formula	case	functional	remark	result
NbOI2-type NbOFCl monolayer, F above / Cl below	relaxed from a polar start	r2SCAN+rVV10	not checked against measurements; another form is lower than the polar one	d_min(Nb–O) for Nb with CN = 6 1.84 Å; d_max(Nb–O) for 6-coordinated Nb 2.01 Å; d_min(Nb–F) for Nb with CN = 6 2.10 Å; d_max(Nb–F) for 6-coordinated Nb 2.14 Å; d_min(Nb–Cl) for Nb with CN = 6 2.41 Å; d_max(Nb–Cl) for 6-coordinated Nb 2.49 Å
single layer of NbOI2-type NbOBr2	at +2% strain along the halogen-bridged axis with the other axis held, relaxed from a polar start	r2SCAN+rVV10	not checked against measurements	d_min(Nb–O) for Nb with CN = 6 1.82 Å; d_max(Nb–O) for 6-coordinated Nb 2.05 Å; d_min(Nb–Br) for Nb with CN = 6 2.59 Å; d_max(Nb–Br) for 6-coordinated Nb 2.70 Å
2D NbOI2 (monolayer, NbOI2 prototype)	at -1% biaxial strain, relaxed from a polar start	r2SCAN+rVV10	not checked against measurements	d_min(Nb–O) for Nb with CN = 6 1.88 Å; d_max(Nb–O) for 6-coordinated Nb 1.98 Å; d_min(Nb–I) for Nb with CN = 6 2.78 Å; d_max(Nb–I) for 6-coordinated Nb 2.89 Å